Computed values

DFT-HSE06 run on Cu on Ga's site near the interface of amorphous SiO2 on amorphous InGaZnO4, 2.8 Å into the amorphous InGaZnO4 from interface 1 (remark: one site in one model; includes a wider rearrangement of the stack; involves a charge at which the stack's own anions bond to each other) finished: +1/-1 CTL referenced to the VBM of amorphous InGaZnO₄ = 1.15 eV